## film of HfO2(011) [Pbca] on GeO2(10-10) [P3121]
r²SCAN+rVV10 results
shortest distance across: 1.75 Å
interface dipole: -2.88 eV

## film of Au(100) [Fm-3m] on ZrO2(110) [P21/c]
r²SCAN+rVV10 results
remark: this method failed a lab check: work of separation
work of separation: 0.984 J/m²

## Rh2CdSi (space group P4/mmm, tetragonal)
r2SCAN results
density: 9.98 g/cm³
energy above competing phases: -31 meV/atom
cohesive energy: 4.80 eV/atom
states at Fermi level: 0.31 per eV per atom

## F-43m AlSb(110) on Pm-3m Ca3SnO(110)
r²SCAN+rVV10 results
work of separation: 0.952 J/m²
shortest distance across: 2.71 Å
interface dipole: 2.34 eV

## junction between GaAs1−xSbx (x = 0.4375) and GaAs, pseudomorphic on GaAs(001)
HSE06 + SOC results
electron barrier from the first layer into the second: -0.151 eV
hole barrier from the first layer into the second: 0.590 eV
calculated first layer's gap: 0.866 eV
calculated second layer's gap: 1.30 eV

## Ni2B(110) [I4/mcm]/PbS(100) [Fm-3m], lattice match 2
r²SCAN+rVV10 with HSE06 band edges results
remark: this method failed a lab check: a barrier's change between two metals on one substrate
hole barrier: 0.469 eV

## P6/mmm LaGa2(10-11) on Pm-3m SrZrO3(110)
r²SCAN+rVV10 results
shortest distance across: 2.31 Å
interface dipole: 0.689 eV

## BiITe on MoS2
r²SCAN+rVV10 with HSE06 band edges results
electron barrier from the lower sheet into the upper: -0.500 eV